Computed values

- the reactant complex of the gas-phase oxidative addition RhCl3 + CH3CH2I → Rh(C2H5)Cl3I, singlet: ωB97X-D3(BJ) Σq_Hirshfeld (atoms of reactant 1) -0.26 e